First-principles data

Crystal  Symmetry  Case  Theory  Remark  Energy relative to the ferromagnetically initialized state [meV per Fe atom]
L10 FePd  -  no spin  PBE  doubtful: it includes the strain energy of another functional's geometry  874.6
orthorhombic FeGeSi  Ima2, No. 46  no spin  PBE  doubtful: it includes the strain energy of another functional's geometry  101.2
hexagonal ScFeGe  P-62m, No. 189  no spin  PBEsol  doubtful: it includes the strain energy of another functional's geometry  49.48
rhombohedral SbFeO3  R3c, No. 161  no spin  LAK  doubtful: it includes the strain energy of another functional's geometry  989.8
thiospinel FeIn2S4  -  spins alternating (001) planes  LDA  doubtful: it includes the strain energy of another functional's geometry  18.38
rhombohedral LaFeO3  R-3c, No. 167  spins alternating (0001) planes  PBE  doubtful: it includes the strain energy of another functional's geometry  -260.5
rhombohedral BiPFe2O6  R3m, No. 160  spins alternating (10-11) planes  PBEsol  doubtful  -212.1
tetragonal MgFe3Se4  P-4m2, No. 115  spins alternating (110) planes  r2SCAN  doubtful: it includes the strain energy of another functional's geometry  -537.5
orthorhombic Fe2C  Pnnm, No. 58  spins alternating (001) planes  MS2  doubtful: it includes the strain energy of another functional's geometry  79.10
hexagonal Fe3Sn  -  no spin  PBEsol  doubtful: it includes the strain energy of another functional's geometry  368.5
orthorhombic Fe4GaAlB4  Cmmm, No. 65  no spin  SCAN  doubtful: it includes the strain energy of another functional's geometry  341.1
hexagonal SnFe3Ge2  P-6m2, No. 187  spins alternating (0001) planes  PBE  doubtful: it includes the strain energy of another functional's geometry  -10.49
tetragonal CsFe2SiAs  I4mm, No. 107  spins alternating (001) planes  optB88-vdW  doubtful: it includes the strain energy of another functional's geometry  -1.86
Pb2FeNbO6  Pmm2  spins alternating (001) planes  LAK  doubtful: it includes the strain energy of another functional's geometry  -221.6
rhombohedral FePt  R-3m, No. 166  spins alternating (10-11) planes  PBE  doubtful: it includes the strain energy of another functional's geometry  122.2
Ruddlesden–Popper Sr2FeO3F  -  spins alternating (001) planes  r2SCAN  doubtful: it includes the strain energy of another functional's geometry  -3.15